Computed values

monoclinic Al1 Ni1 S4 Sc1 in P2/c by HSE06+D3 => largest atomic moment 1.49 μB, magnetisation 0.00 T, lead of parallel spins over the best other order -12 meV per magnetic atom